CuAl2 (space group I4/mcm), free-standing 0.43 nm diameter [100] nanowire, 6 atoms per repeat, as Al4Cu2, 300 K, current along the wire by RPBE on rescaled r2SCAN geometries (remark: not checked against measurements; partly reconstructed from the ideal cut) -> ballistic Landauer conductance 2.01 G₀, area-normalized ballistic conductance 1.04 ×10¹⁵ S/m², area-normalized ballistic conductance relative to bulk 1.11, relative conductivity σ/σ_bulk (constant-τ approximation, same τ for both) 0.898
calcium aluminum silicide CaAl2Si2 (space group P-3m1, No. 164), r²SCAN geometry by hybrid DFT (HSE06) (remark: its Fermi surface is small, so slight doping could change this greatly) -> product of bulk resistivity and electron mean free path for current along a, with constant mean free path 213 ×10⁻¹⁶ Ω m², resistivity–mean free path product for transport along c, constant-λ approximation 549 ×10⁻¹⁶ Ω m², ratio λ/⟨σ⟩ of mean free path to direction-averaged conductivity (constant λ) 268 ×10⁻¹⁶ Ω m²
V_N in a TiN(001)/a-Al2O3/TiN(001) stack, electrode plane in contact with the oxide, interface 1, first shell of 1 Al + 5 Ti, defect coverage 8.6×10¹³ cm⁻² by DFT (r2SCAN) (remark: one site in one model; only its sign was checked against measurements) -> ΔΦ_e, positive for increasing effective work function -0.03 eV
lithium rhodium hydride Li4RhH5 (space group I4/mmm, No. 139), r²SCAN geometry by DFT (r2SCAN) -> product of bulk resistivity and electron mean free path for current along a, with constant mean free path 19.6 ×10⁻¹⁶ Ω m², resistivity–mean free path product for transport along c, constant-λ approximation 15.7 ×10⁻¹⁶ Ω m², ratio λ/⟨σ⟩ of mean free path to direction-averaged conductivity (constant λ) 18.1 ×10⁻¹⁶ Ω m²
gas-phase reaction PH2(nPr) → PH3 + propene by r2SCAN-D4//PBE0-D3(BJ) (remark: not checked against measurements) -> ΔH^‡(298 K), single step 265.3 kJ/mol
aqueous cleavage of the B-O bond of [B(OH)F2-OSiH3]⁻ (a cluster model of borosilicate glass) by F⁻, 3 additional explicit water molecules, 1 M etchant, direct pathway without an adduct, not the lowest path found by LC-ωPBE-D3(BJ)/SMD//B3LYP-D4 (remark: this method missed its lab check; continuum solvation is poor at so high a charge) -> largest free energy barrier at 25 °C measured from the reactants or any preceding minimum 166.9 kJ/mol
the gas-phase reaction Al(acac)Cl2 → Al(CH3C(O)CHC(CH2)O)Cl2 + H, acac: acetylacetonate by a collision-limit estimate on ωB97M-V//PBE0-D3(BJ) with Lindemann falloff (remark: not checked against measurements) -> log10 of the upper-bound rate coefficient in s⁻¹ (300 °C, 100 Pa N2 buffer gas) -18.9
gaseous GeClBr, name: bromochlorogermylene by CCSD(T)//ωB97X-D3(BJ) (remark: not checked against measurements) -> adiabatic ionisation potential (AIP) 9.89 eV, electron affinity at the fixed neutral geometry 1.30 eV, EA_ad 1.54 eV, VDE (anion) 1.75 eV
bare RuAl(110), surface Ru atom (bonded to 6 Al and 4 Ru, and to I of the adsorbate; 0.1 Å above the adsorbate-free surface's top heavy atom; one of 6 alike) beside intact adsorbed HfI4, coverage 1.00 per nm² by PBEsol ΔSCF on r2SCAN+rVV10 geometries (remark: its lab check passed, but had no case like this; partly dissociated, with a bond stretched by over 18%; its calibration, in a metal, may not carry over) -> Ru 3d5/2 BE (vs. E_F, one-point calibration to experiment) 278.59 eV
amorphous gallium zinc oxide with an atomic Ga:Zn ratio of 1:2, O atom (bonded to 4 Zn; 3.28 Å from the defect) at an O vacancy (charge 0; the missing O was bonded to 4 Zn; nearest metals Zn at 1.5 Å, Zn at 1.5 Å, Zn at 1.8 Å, Ga at 2.9 Å and Zn at 3.0 Å) by DFT (r2SCAN) (remark: such values missed their lab check; a learned potential made the glass) -> NQCC C_Q for ¹⁷O 1.62 MHz, electric field gradient asymmetry parameter 0.37
Al-to-Ta transfer of CH3CH(CH2)CH3 on Al-terminated Al3Ta(110) (Al(CH3CH(CH2)CH3)3Cl* + TaCl4* → Al(CH3CH(CH2)CH3)2Cl* + Ta(CH3CH(CH2)CH3)Cl4*) by optB88-vdW//rev-vdW-DF2 (remark: the same calculation in rev-vdW-DF2 missed its lab check; the program warned about an electronic state; the surface itself rearranges) -> activation energy relative to the separately adsorbed reactants 2.10 eV
elementary step Si3H8* → SiH3SiH2* + SiH3* over the Si termination of C49-TiSi2(021) indexed with a < c < b by harmonic transition-state theory on rev-vdW-DF2 (remark: this method missed its lab check on barriers; further bonds break past the saddle) -> log10 of the reverse rate coefficient in s⁻¹ per surface site at 300 °C, for unit coverages of the reacting species 2.7, log10 of the probability of reaction per surface impingement from the gas at 300 °C 0.0
the reaction CH3CH2CC* → CH3CHCC* + H* on Co/Si-terminated CoSi2(110) by harmonic transition-state theory on RPBE//rev-vdW-DF2 -> log10 of the rate constant of the forward reaction in s⁻¹ at 200 °C 1.9, log10 of the rate constant of the forward reaction in s⁻¹ at 300 °C 3.7, log10 of the rate constant of the forward reaction in s⁻¹ at 400 °C 5.0, log10 of the reverse rate coefficient in s⁻¹ per surface site at 300 °C, for unit coverages of the reacting species 8.3
Cl/Pt(110) with 9.2 Cl atoms nm⁻² adsorbed on the originally clean surface, periodic surface cell, 0.87 nm² in area by r2SCAN+rVV10 (remark: from a provisional projection; its electronic state is in doubt; r2SCAN+rVV10's magnetism here may be an artefact) -> average back-bond ICOHP to Pt before surface modification (bonds that stay intact, surface Pt that receives 1 added Cl) -1.25 eV, final-state average ICOHP of the unbroken back bonds to Pt of surface Pt atoms having 1 added Cl neighbours -1.15 eV
clean Cu(111) surface, inhibitor layer of benzaldehyde (bound by benzaldehyde → C7H5O* + ½ H2), 1.48 nm² surface unit cell, packing density 0.7 molecules/nm² by r2SCAN+rVV10 (remark: this layer may not form) -> mean d(O-Cu) of the bonds to the surface 2.08 Å, mean d(C-Cu) of the bonds to the surface 2.16 Å, average Bader partial charge of the largest surface-bound fragment of a molecule -0.44 e, Δμ_z of the cell relative to the uninhibited surface, with z along the outward normal and positive meaning positive end outward 0.39 e Å
Ir (space group Fm-3m), kink in the B step (close-packed, with a triangular microfacet) on the (111) surface, unreconstructed, from the vicinal (13 15 7) surface with kinks 9.5 Å apart and terraces 7.8 Å wide by DFT (PBEsol) (remark: the same calculation in r2SCAN+rVV10 missed its lab check; not converged with the slab's thickness or the k-mesh) -> kink creation energy 362 meV, mean thermal kink spacing x_0 (independent-kink estimate, 25 °C) 180000 nm, mean thermal kink spacing x_0 (independent-kink estimate, 200 °C) 970 nm, mean thermal kink spacing x_0 (independent-kink estimate, 400 °C) 70 nm